Simulation summary

Na3B7O12 (space group P-1) by r2SCAN meta-GGA → magnetic moment 0.00 μB per atom
orthorhombic Zr3NbC4 (space group Cmmm) by r2SCAN meta-GGA → magnetic moment 0.00 μB per atom